First-principles data

DFT-LDA gives Sr$_3$MgGe$_2$ in Pn-3m (remark: doubtful: it includes the strain energy of another functional's geometry) an enthalpy of mixing ΔH$_{mix}$ from the Fm-3m end members Mg$_2$Ge and Sr$_2$Ge of 83.04 meV/atom.